{"compound": "Y2VAsO8", "space_group": "I-4m2", "method": "PET-OMAD-S (machine-learned potential)", "speed of sound (shear waves, polycrystal) [km/s]": 3.431, "elastic Debye temperature θD [K]": 484.6}
{"compound": "orthorhombic Mo2Pd10CuAg3", "space_group": "Amm2, orthorhombic", "method": "EAM (force field)", "speed of sound (shear waves, polycrystal) [km/s]": 1.787, "elastic Debye temperature θD [K]": 241.4}
{"compound": "tetragonal ordered WPd6In0.5Ga0.5", "space_group": "I4/mmm, tetragonal", "method": "PET-OMat-S (machine-learned potential)", "speed of sound (shear waves, polycrystal) [km/s]": 2.393, "elastic Debye temperature θD [K]": 319.9}
{"compound": "orthorhombic BeCdSe2", "space_group": "Pmc2_1, orthorhombic", "method": "PBEsol", "speed of sound (shear waves, polycrystal) [km/s]": 2.253, "elastic Debye temperature θD [K]": 268.4}
{"compound": "monoclinic In2Al3GaP4As2", "space_group": "C2, monoclinic", "method": "HSE06", "speed of sound (shear waves, polycrystal) [km/s]": 3.297, "elastic Debye temperature θD [K]": 384.4}
{"compound": "orthorhombic ordered Cd0.6Hg0.4Se0.4S0.6", "space_group": "Imm2, orthorhombic", "method": "PET-MAD-S 1.6 (machine-learned potential)", "speed of sound (shear waves, polycrystal) [km/s]": 1.518, "elastic Debye temperature θD [K]": 170.0}
{"compound": "monoclinic Ta2TiNb3W8Cr2", "space_group": "Pm, monoclinic", "method": "PET-OMat-S (machine-learned potential)", "speed of sound (shear waves, polycrystal) [km/s]": 2.270, "elastic Debye temperature θD [K]": 300.4}
{"compound": "orthorhombic Sc2AsPO8", "space_group": "Amm2, orthorhombic", "method": "SevenNet-l3i5 (machine-learned potential)", "speed of sound (shear waves, polycrystal) [km/s]": 3.734, "elastic Debye temperature θD [K]": 527.5}
{"compound": "rhombohedral Cr2HfVN4", "space_group": "R3m, rhombohedral", "method": "PBEsol", "remark": "doubtful", "speed of sound (shear waves, polycrystal) [km/s]": 3.940, "elastic Debye temperature θD [K]": 623.4}
{"compound": "Sr2Pd2Si3Ge3", "space_group": "C2", "method": "PET-MAD-S 1.6 (machine-learned potential)", "speed of sound (shear waves, polycrystal) [km/s]": 2.474, "elastic Debye temperature θD [K]": 305.7}
{"compound": "MnCo3Ga4", "space_group": "P4/mmm", "method": "PBEsol", "speed of sound (shear waves, polycrystal) [km/s]": 2.971, "elastic Debye temperature θD [K]": 434.6}
{"compound": "trigonal IrCo4Ni3", "space_group": "P3m1, trigonal", "method": "r2SCAN", "speed of sound (shear waves, polycrystal) [km/s]": 3.100, "elastic Debye temperature θD [K]": 458.6}
{"compound": "monoclinic ordered Mg0.2Hg0.8S0.2Te0.2Se0.6", "space_group": "Pm, monoclinic", "method": "PET-MAD-S 1.6 (machine-learned potential)", "speed of sound (shear waves, polycrystal) [km/s]": 1.402, "elastic Debye temperature θD [K]": 152.2}
{"compound": "monoclinic InGa2BP4", "space_group": "Pm, monoclinic", "method": "PBEsol", "speed of sound (shear waves, polycrystal) [km/s]": 3.565, "elastic Debye temperature θD [K]": 443.0}
{"compound": "Hg6ZnCd5Se4Te8", "space_group": "Fmm2", "method": "PET-MAD-S 1.6 (machine-learned potential)", "speed of sound (shear waves, polycrystal) [km/s]": 1.469, "elastic Debye temperature θD [K]": 153.8}
{"compound": "tetragonal Sc6Pd4CuAg", "space_group": "I4/mmm, tetragonal", "method": "PET-MAD-S 1.6 (machine-learned potential)", "speed of sound (shear waves, polycrystal) [km/s]": 2.428, "elastic Debye temperature θD [K]": 308.2}